| Crystal | Case | Method | Remark | ⁶⁹Ga quadrupole coupling constant [MHz] | Atomic spin population (Voronoi partitioning) [electrons] |
|---|---|---|---|---|---|
| wurtzite gallium mononitride | Co dopant on a Ga site (CoGa), charge 0, spin 2, about Cs symmetry, nucleus: Ga with 4 N at 1.94 to 1.96 Å, 3.18 Å from the atom with the most spin, mean of 2 alike | PBEsol on HSE06 geometries | not a gapped ground state in this method | 3.13 | 0.011 |